| Crystal | System | Method | Remark | Result |
|---|---|---|---|---|
| clean iridium (111) surface | reaction NMe2* → MeN=CH2* + H* (ligand's decomposition on a metal; following HNMe2 → NMe2* + H), 1.02 nm² surface cell | RPBE//r2SCAN+rVV10 | not checked against measurements | reaction energy, E(products) − E(reactants) -0.21 eV; reaction energy for forming the product at the most favourable site found -0.30 eV |
| SiOCH model surface of methylated a-SiO2 (2.8 Si-CH3/nm², 1.4 OH/nm²) | reaction O-H* + Ru(EtCp)(dmpd) → O-Ru(EtCp)* + Hdmpd (Ru(EtCp)(dmpd) = (2,4-dimethylpentadienyl)(ethylcyclopentadienyl)ruthenium) at a full inhibitor layer of acetic acid (bound by AcOH + OH* → C2H3O2* + H2O; 0.7 per nm²), 1.45 nm² supercell | r2SCAN+rVV10 | not checked against measurements; one patch of a glass that a learned potential made; the slab may have a lower form | ΔE, separated reactants → adsorbed products 0.26 eV; E(separated products) − E(separated reactants) 1.74 eV |
| clean tungsten (110) surface | reaction Cl* + SiMe3* → SiMe3Cl (ligand's removal by a reducing agent's fragment; following SiMe3Cl → SiMe3* + Cl*; the grafted Si is bonded to three W of the surface), 1.13 nm² surface cell | rev-vdW-DF2//r2SCAN+rVV10 | not checked against measurements | ΔE_rxn (separated products) 2.19 eV; reaction energy to the adsorbed products, before desorption 1.63 eV; desorption energy of the volatile product 0.56 eV |
| H-elimination step cyclo[CCCH2CH2CCHCH2CH]* → cyclo[CCCH2CH2CCCH2CH]* + H* on an Rh(211) slab | - | RPBE//rev-vdW-DF2 | not checked against measurements | ΔE_rxn (species adsorbed separately) -0.41 eV |
| SiH2I* → SiHI* + H* on the Si-terminated Mo5Si3(110) surface | - | r2SCAN+rVV10//rev-vdW-DF2 | not checked against measurements | ΔE_rxn (species adsorbed separately) -0.10 eV |
| CH3CH2NHCH3* dissociation to CH3CHNHCH3* + H* on the NiSi(111) surface exposing both Ni and Si | - | RPBE//rev-vdW-DF2 | not checked against measurements | ΔE_rxn (species adsorbed separately) -0.21 eV |
| ligand-loss step on Al/Ir-terminated IrAl(110) (Ir(CH3CH(CH2)CH3)(CO)3* → Ir(CO)3* + CH3CH(CH2)CH3*) | - | RPBE//rev-vdW-DF2 | this method puts whole depositions too far uphill | ΔE_rxn (species adsorbed separately) -0.34 eV |
| reaction MoO(acac)2(OH)* → MoO(acac)2* + OH* on Mo(321) | acac: acetylacetonate | RPBE//rev-vdW-DF2 | this method puts whole depositions too far uphill | ΔE_rxn (species adsorbed separately) -0.63 eV |
| I loss from TaNI4* to give TaNI3* and I* on the N-terminated (10-11) facet of epsilon-TaN | - | RPBE//rev-vdW-DF2 | this method puts whole depositions too far uphill | ΔE_rxn (species adsorbed separately) -1.16 eV |
| reaction Ru(CH2CHCHCH2)(PhEt)* → Ru(CH2CHCHCH2)* + PhEt* on Ru(0001) | PhEt: ethylbenzene | r2SCAN+rVV10//rev-vdW-DF2 | this method puts whole depositions too far uphill | ΔE_rxn (species adsorbed separately) -1.17 eV |
| non-crystalline HfO2 with 6.7 surface OH groups per square nanometer | reaction O-H* + MoO2Cl2 → O-MoO2Cl* + HCl at a full inhibitor layer of butanethiol (bound by BuSH + OH* → C4H9S* + H2O; 3.3 per nm²), 1.19 nm² supercell | rev-vdW-DF2//r2SCAN+rVV10 | not checked against measurements; one patch of a glass that a learned potential made | ΔE, separated reactants → adsorbed products -0.38 eV; E(separated products) − E(separated reactants) -0.13 eV |
| TiO2 in non-crystalline form | reaction Ti-O + HF → Ti-F + H-O of one molecule with one Ti-O bond, single reaction site picked for a low TS: breaking bond 1.88 Å, first shell of attacked Ti 6 O, first shell of leaving O 3 Ti, angles to the bond at leaving atom 94° and 131° | PBE0-D3(BJ) on r2SCAN+rVV10 geometries | the same calculation in r2SCAN+rVV10 missed its lab check on reaction energies; a learned potential made the glass; other bonds change too; the search is unsure in glasses with a metal; the attacked bond doesn't fully break | overall reaction energy from the free gas molecule and guest-free glass to the product (negative if downhill) -0.32 eV |
| reaction H2O* + I* → HI* + OH* on the Cu(111) surface | - | rev-vdW-DF2 | not checked against measurements | ΔE_rxn (species adsorbed separately) 1.60 eV |
| non-crystalline InGaZnO4 with 6.9 surface OH per nm² | reaction O-H* + O-BCl2* → (O)2BCl* + HCl (later ligand exchange; following O-H* + BCl3 → O-BCl2* + HCl; the grafted B is bonded to one O and one OH of the surface), 1.16 nm² surface cell | r2SCAN+rVV10 | not checked against measurements; one patch of a glass that a learned potential made; the initial surface has a lower form | ΔE_rxn (separated products) 0.58 eV; reaction energy to the adsorbed products, before desorption 0.04 eV |
| H transfer from adsorbed cyclo[CH(SiH3)CHCHCHCH] to the Si-terminated tetragonal MoSi2(112) surface to form adsorbed cyclo[CH(SiH2)CHCHCHCH] | - | r2SCAN+rVV10//rev-vdW-DF2 | not checked against measurements; the surface itself rearranges | ΔE_rxn (species adsorbed separately) -0.92 eV |
| the reaction Al(Me-amd)* → Al* + Me-amd* on Al-terminated θ-CuAl2(001) precovered with 10.9 Al per nm² | 1.46 nm² cell, Me-amd: N,N'-dimethylacetamidinate | RPBE//rev-vdW-DF2 | this method puts whole depositions too far uphill; the surface itself rearranges; an adsorbed state may be short-lived | ΔE_rxn (species adsorbed separately) 0.08 eV |
| the reaction CH* → C* + H* on Si-terminated C54-TiSi2(111) | - | r2SCAN+rVV10//rev-vdW-DF2 | not checked against measurements; the surface itself rearranges | ΔE_rxn (species adsorbed separately) 0.21 eV |
| the reaction SiCl4* → SiCl3* + Cl* on Si-terminated IrSi(011) (axes b < a < c) | - | RPBE//rev-vdW-DF2 | not checked against measurements | ΔE_rxn (species adsorbed separately) -1.31 eV |
| non-crystalline Ta2O5 with 4.7 surface OH groups per square nanometer | reaction O-H* + Mo(NtBu)2(NMe2)2 → O-Mo(NtBu)(NHtBu)(NMe2)2* (Mo(NtBu)2(NMe2)2 = bis(tert-butylimido)bis(dimethylamido)molybdenum), 1.27 nm² supercell | ωB97M-V//r2SCAN+rVV10 | not checked against measurements; one patch of a glass that a learned potential made; the slab has a lower form | ΔE, separated reactants → adsorbed products -1.88 eV |
| Ti(NH3)F2* dissociation to Ti(NH3)F* + F* on the TiN(100) surface exposing both N and Ti | - | rev-vdW-DF2 | this method puts whole depositions too far uphill | ΔE_rxn (species adsorbed separately) 1.33 eV |
| Al(CH3)3* + TaCl5* → Al(CH3)3Cl* + TaCl4* step on the (110) surface of Al3Ta with Al termination | - | r2SCAN+rVV10//rev-vdW-DF2 | this method puts whole depositions too far uphill; the program warned about an electronic state | ΔE_rxn (species adsorbed separately) -0.31 eV |
| HCO* dissociation to CH* + O* on the CoSi2(110) surface exposing both Co and Si | - | optB88-vdW//rev-vdW-DF2 | not checked against measurements | ΔE_rxn (species adsorbed separately) -1.50 eV |
| surface reaction MoO(NH)Cl(ads) → MoO(NH)(ads) + Cl(ads) on the Mo/N-terminated (001) plane of β-Mo2N | - | rev-vdW-DF2 | this method puts whole depositions too far uphill | ΔE_rxn (species adsorbed separately) -0.45 eV |
| Cl transfer to the surface, SiClOC(CH3)(CHC(CH3)(O))* → SiOC(CH3)(CHC(CH3)(O))* + Cl*, on Si-terminated NiSi2(111) | - | RPBE//rev-vdW-DF2 | not checked against measurements | ΔE_rxn (species adsorbed separately) -0.10 eV |